Simulation summary

- α-cristobalite SiO2(101) with 4.9 single silanols per nm², band of the torsion of OH bonded to Si (mixed with the C-C stretch of CH3 bonded to C; one mode per cell) at the reacting site after the step O-HfCl3* + tBuOH → O-HfCl2(OtBu)* + HCl (earlier: HfCl4 binds at O-H and loses Cl as HCl), 1.6 nm² cell: r2SCAN+rVV10 (remark: the product may have lower forms) contribution of the assigned motion to the band 46 %